{"formula": "Zr4Ir", "sg": "I4/m", "xc": "Ziman's formula (on r2SCAN's electron-phonon coupling, with PBEsol's spin-orbit correction)", "phonon-limited TCR at 300 K (r2SCAN, including any SOC correction) [% per K]": 0.350}
{"formula": "Sc4 Th1", "sg": "Cmmm", "xc": "Ziman's formula (on r2SCAN's electron-phonon coupling, with PBEsol's spin-orbit correction)", "phonon-limited TCR at 300 K (r2SCAN, including any SOC correction) [% per K]": 0.349}
{"formula": "rock-salt scandium bismuthide", "xc": "Ziman's formula (on r2SCAN's electron-phonon coupling, with PBEsol's spin-orbit correction)", "phonon-limited TCR at 300 K (r2SCAN, including any SOC correction) [% per K]": 0.362}
{"formula": "Pt2 Rh5", "sg": "C2/m", "case": "spin-orbit: if heavy", "xc": "Ziman's formula (on r2SCAN's electron-phonon coupling, with PBEsol's spin-orbit correction)", "phonon-limited TCR at 300 K (r2SCAN, including any SOC correction) [% per K]": 0.364}
{"formula": "Au2 Mg3 Sc1", "sg": "Pmc2_1", "xc": "Ziman's formula (on r2SCAN's electron-phonon coupling, with PBEsol's spin-orbit correction)", "phonon-limited TCR at 300 K (r2SCAN, including any SOC correction) [% per K]": 0.353}
{"formula": "Sc4Bi3Se", "sg": "Cmmm", "xc": "Ziman's formula (on r2SCAN's electron-phonon coupling, with PBEsol's spin-orbit correction)", "phonon-limited TCR at 300 K (r2SCAN, including any SOC correction) [% per K]": 0.359}
{"formula": "Sn1 Tl3 Zr12", "sg": "Im-3m", "case": "spin-orbit: if heavy", "xc": "Ziman's formula (on r2SCAN's electron-phonon coupling, with PBEsol's spin-orbit correction)", "phonon-limited TCR at 300 K (r2SCAN, including any SOC correction) [% per K]": 0.352}
{"formula": "Ca4 P6 Pd5 Pt1", "sg": "Immm", "xc": "Ziman's formula (on r2SCAN's electron-phonon coupling, with PBEsol's spin-orbit correction)", "phonon-limited TCR at 300 K (r2SCAN, including any SOC correction) [% per K]": 0.366}
{"formula": "Ag2 Pd5 Th1", "sg": "I4/mmm", "xc": "Ziman's formula (on r2SCAN's electron-phonon coupling, with PBEsol's spin-orbit correction)", "phonon-limited TCR at 300 K (r2SCAN, including any SOC correction) [% per K]": 0.347}
{"formula": "Hf1 N4 Zr3", "sg": "R-3m", "xc": "Ziman's formula (on r2SCAN's electron-phonon coupling, with PBEsol's spin-orbit correction)", "phonon-limited TCR at 300 K (r2SCAN, including any SOC correction) [% per K]": 0.417}
{"formula": "Ta5As4", "sg": "I4/m", "xc": "Ziman's formula (on r2SCAN's electron-phonon coupling, with PBEsol's spin-orbit correction)", "phonon-limited TCR at 300 K (r2SCAN, including any SOC correction) [% per K]": 0.363}
{"formula": "Sc4GeTe3", "sg": "R-3m", "case": "spin-orbit: if heavy", "xc": "Ziman's formula (on r2SCAN's electron-phonon coupling, with PBEsol's spin-orbit correction)", "phonon-limited TCR at 300 K (r2SCAN, including any SOC correction) [% per K]": 0.353}
{"formula": "Bi1 La3 O1", "sg": "Pm-3m", "xc": "Ziman's formula (on r2SCAN's electron-phonon coupling, with PBEsol's spin-orbit correction)", "phonon-limited TCR at 300 K (r2SCAN, including any SOC correction) [% per K]": 0.347}
{"formula": "Br1 C2 Th3", "sg": "P6_3/mmc", "xc": "Ziman's formula (on r2SCAN's electron-phonon coupling, with PBEsol's spin-orbit correction)", "phonon-limited TCR at 300 K (r2SCAN, including any SOC correction) [% per K]": 0.382}
{"formula": "Ir1 Tc1", "sg": "P-6m2", "xc": "Ziman's formula (on r2SCAN's electron-phonon coupling, with PBEsol's spin-orbit correction)", "phonon-limited TCR at 300 K (r2SCAN, including any SOC correction) [% per K]": 0.376}
{"formula": "Bi1 C1 Ti3", "sg": "Cmcm", "xc": "Ziman's formula (on r2SCAN's electron-phonon coupling, with PBEsol's spin-orbit correction)", "phonon-limited TCR at 300 K (r2SCAN, including any SOC correction) [% per K]": 0.385}
{"formula": "Hf2 O2 Sb1", "sg": "I4/mmm", "xc": "Ziman's formula (on r2SCAN's electron-phonon coupling, with PBEsol's spin-orbit correction)", "phonon-limited TCR at 300 K (r2SCAN, including any SOC correction) [% per K]": 0.403}
{"formula": "Hf2 Nb1 Si2", "sg": "P4/mbm", "xc": "Ziman's formula (on r2SCAN's electron-phonon coupling, with PBEsol's spin-orbit correction)", "phonon-limited TCR at 300 K (r2SCAN, including any SOC correction) [% per K]": 0.381}
{"formula": "Pb1 Tl1", "sg": "P4/mmm", "case": "spin-orbit: if heavy", "xc": "Ziman's formula (on r2SCAN's electron-phonon coupling, with PBEsol's spin-orbit correction)", "phonon-limited TCR at 300 K (r2SCAN, including any SOC correction) [% per K]": 0.335}
{"formula": "B1 Si1 Ta4", "sg": "P4/mcc", "xc": "Ziman's formula (on r2SCAN's electron-phonon coupling, with PBEsol's spin-orbit correction)", "phonon-limited TCR at 300 K (r2SCAN, including any SOC correction) [% per K]": 0.375}
{"formula": "CaLaPt2P2", "sg": "P-3m1", "xc": "Ziman's formula (on r2SCAN's electron-phonon coupling, with PBEsol's spin-orbit correction)", "phonon-limited TCR at 300 K (r2SCAN, including any SOC correction) [% per K]": 0.373}
{"formula": "BaIrIn2", "sg": "Cmcm", "xc": "Ziman's formula (on r2SCAN's electron-phonon coupling, with PBEsol's spin-orbit correction)", "phonon-limited TCR at 300 K (r2SCAN, including any SOC correction) [% per K]": 0.343}
{"formula": "Heusler ScPd2Sn", "xc": "Ziman's formula (on r2SCAN's electron-phonon coupling, with PBEsol's spin-orbit correction)", "phonon-limited TCR at 300 K (r2SCAN, including any SOC correction) [% per K]": 0.340}
{"formula": "In3 Sb3 Ti10", "sg": "P-62m", "xc": "Ziman's formula (on r2SCAN's electron-phonon coupling, with PBEsol's spin-orbit correction)", "phonon-limited TCR at 300 K (r2SCAN, including any SOC correction) [% per K]": 0.358}